First-principles data

TiSi2 (Fddd), free-standing 1.07 nm thick (001) film, with a the shortest axis and c the longest, 5 atomic layers, with 5.1 Cl atoms/nm² adsorbed in an ordered layer on the top face | PBEsol on rescaled r2SCAN geometries (remark: not checked against measurements) | adsorption energy per Cl atom relative to ½ Cl2 (negative = bound, no ZPE) -2.58 eV
PtAl (P213), unsupported (100) film with a thickness of 0.73 nm, made, 6 atomic planes, top and bottom both Al/Pt-terminated, each 0.92 Å from the next Al/Pt layer inward as cut, ordered overlayer of 4.2 Cl adatoms per nm² on the upper surface | PBEsol on rescaled r2SCAN geometries (remark: not checked against measurements) | adsorption energy per Cl atom relative to ½ Cl2 (negative = bound, no ZPE) -2.03 eV